Simulation summary

At the DFT (LDA) level, orthorhombic NbMoSe4 in Pmma, No. 51 shows a density of states N(E) averaged over approximately EF ± 0.4 eV of 0.575 states/eV per atom.